HfTi$_3$N$_2$ (Amm2) | DFT-PBE | heat of formation: -1.29 eV per atom
TaZrC$_2$ (P$\bar{6}$m2) | DFT (LDA) | volume: 11.9 Å^3/atom